First-principles data

Calculations on a (010)-oriented film of Pb3Sn2Se5 (roughly 9 Å in thickness, corresponding to a {100} face of the cubic parent) with HSE12+SOC yield a calculated bandgap of 0.41 eV.

With r2SCAN, we obtain for Rb2OsF6(1 1 0) surface (Fm-3m, no. 225) (12.2 Å thick) a calculated bandgap of 0.36 eV.

Calculations on the (11-20) surface of SrRuGe3 (P63/mmc) (9.2 Å film) with r2SCAN yield a calculated bandgap of 0.00 eV.

With HSE06, we obtain for Hf4TiC2N3(0 1 0) surface (Immm, no. 71) (9.0 Å thick) a calculated bandgap of 0.00 eV.

Calculations on Zr3Ti2TaN6 (C2/m) with HSE06 yield a calculated bandgap of 0.00 eV.

Calculations on MgHg4S2Se3 (Imm2, no. 44) with HSE06 yield a calculated bandgap of 0.64 eV.

With HSEsol, we obtain for NbV2W9 (Immm, no. 71) a calculated bandgap of 0.00 eV.

With PBEsol, we obtain for a (100) film of Pd4AgSn (about 8 Å thick (on the ordered crystal's own axes), with Au for the outermost Pd) a calculated bandgap of 0.00 eV.

With r2SCAN+D3(BJ), we obtain for a freestanding sheet of Hf2S3Se (Pm, no. 6) (N = 2 layers) a calculated bandgap of 1.22 eV.

Calculations on Ca2Ir2GaAl(0 0 1) surface (C2/c, no. 15) (8.3 Å thick) with PBEsol yield a calculated bandgap of 0.00 eV.

With HSE06, we obtain for Rh3NiB2(1 0 0) surface (C2/m, no. 12) (16.4 Å thick) a calculated bandgap of 0.00 eV.

With HSE06, we obtain for VNiGa(10-10) surface (P63/mmc, no. 194) (10.7 Å thick) a calculated bandgap of 0.00 eV.